Compound  Symmetry  Method  Result
Rb2PtPo2  Immm, #71  HSE06  calculated least direct gap 1.85 eV; calculated band gap with spin-orbit coupling 0.42 eV; calculated least direct gap with spin-orbit coupling 1.30 eV
KRhO2  P63/mmc, #194  r2SCAN  distance to the next valence band 0.00 eV
HfZrN2I2  Pmm2  r2SCAN+rVV10 shifted to the HSE06 gap  refractive index at 589 nm (along a) 2.77; refractive index at 589 nm (along b) 2.50; refractive index at 589 nm (along c) 2.41
LiTl2AgS4  I-4, #82  r2SCAN+rVV10  volume 24 Å³ per atom
Pd5AgAs2  Immm, #71  r2SCAN  resistivity times mean free path along worst axis 18.6 ×10⁻¹⁶ Ω m²
Nb2RhIr9  P4/mmm, #123  r2SCAN  mean interband ε2 from 800 to 2500 nm 63
Li13Si4  Pbam, #55  r2SCAN  reflectance (450 nm) 42 %; reflectance (550 nm) 43 %; reflectance (633 nm) 37 %; reflectance (650 nm) 37 %
Cs2TlAlF6  Fm-3m, #225  r2SCAN  nearest neighbours (Al–F) 1.82 Å; nearest neighbours (Tl–F) 2.70 Å; nearest neighbours (Cs–F) 3.23 Å
BaRhO2  Cmcm, #63  r2SCAN  mean Bader charge (Ba) 1.57 e; mean Bader charge (Rh) 0.70 e; mean Bader charge (O) -1.13 e
Ca3Mn2CmO8  P4mm, #99  r2SCAN+U  mean Bader basin volume (Ca) 11.9 Å³; mean Bader basin volume (Mn) 6.6 Å³; mean Bader basin volume (Cm) 16.9 Å³; mean Bader basin volume (O) 13.0 Å³
CsZn2PuBr8  R-3, #148  r2SCAN+U  mean Bader charge (Cs) 0.89 e; mean Bader charge (Zn) 1.03 e; mean Bader charge (Pu) 1.98 e; mean Bader charge (Br) -0.62 e
K4Eu2UGe4O16  P-1, #2  r2SCAN  sizes of spin moments (with spin-orbit coupling, Eu) 5.89 μB; net spin moment (with spin-orbit coupling) 11.94 μB per formula unit